Simulation summary

r2SCAN with HSE06 band edges predicts that Pd on the Al site in Al₇N₈Sc (Cm, no. 8) (chemically ordered alloy, host site 2a with 4-fold N coordination, d_avg = 1.91 Å, in the growth limit that most favors the defect, μ_Pd = -0.13 eV and μ_Al = -2.23 eV vs. the elements) (remark: the host itself is unstable; the chemical potentials are unsure; an unsure finite-size correction; not checked against measurements) has a formation energy at the VBM for charge state +3 of 2.56 eV and a formation energy at the VBM for charge state -3 of 14.94 eV.